Within optB88-vdW on rev-vdW-DF2 geometries, an ordered monolayer of the carboxylic acid C9H18O2 (R-COOH → RCOO* + ½ H2, R = octyl) on (111) face of bare iridium (5.24 molecules per nm², 1 per cell) (remark: this kind of calculation missed its lab check; such changes were mostly too negative; noisy by about 0.05 eV) is found to have a ΔWF upon coating of -2.22 eV.
Within BEEF-vdW on rev-vdW-DF2 geometries, an ordered monolayer of the phosphonic acid C11H26NO3P (R-PO(OH)2 → RPO3H* + H*, R = 11-aminoundecyl, H* on a surface anion) on uncoated rutile-phase TiO$_{2}$(110) (5.23 molecules per nm², 2 per cell) (remark: this kind of calculation missed its lab check; sensitive to the slab's thickness; such changes were mostly too negative; not every molecule is bonded to the surface; protons moved, so the layer isn't quite the equation's product) is found to have a work function shift relative to the uncoated surface, from the vacuum potential step in the absence of band bending of -1.10 eV.
Within optB88-vdW on rev-vdW-DF2 geometries, an ordered monolayer of the silanetriol C12H28O3Si (O-H* + R-Si(OH)3 → O-Si(OH)2R* + H2O, R = dodecyl) on hydroxylated monoclinic HfO$_{2}$($\bar{1}$11) with 2.3 terminal and 2.3 bridging OH per nm² (2.29 molecules per nm², 1 per cell) (remark: this kind of calculation missed its lab check; such changes were mostly too negative; the silanes aren't cross-linked; protons moved, so the layer isn't quite the equation's product; includes a rearrangement of the surface) is found to have a work function shift relative to the uncoated surface, from the vacuum potential step in the absence of band bending of -1.33 eV.
An ordered monolayer of the sulfonic acid C12H26O3S (R-SO3H → RSO3* + ½ H2, R = dodecyl) on bare Pt(111) (5 molecules per nm², 1 per cell) was studied in optB88-vdW on rev-vdW-DF2 geometries (remark: this kind of calculation missed its lab check; such changes were mostly too negative; noisy by about 0.05 eV; includes a rearrangement of the surface), where its ΔWF upon coating equals -2.43 eV.